Compound & Symmetry & Theory & net magnetic moment μ [Bohr magnetons per atom] \\
\hline
Bi3SbS6 & Cm & r2SCAN+rVV10 & 0.00 \\
GaCsTeS & C2/m, monoclinic & r2SCAN & 0.00 \\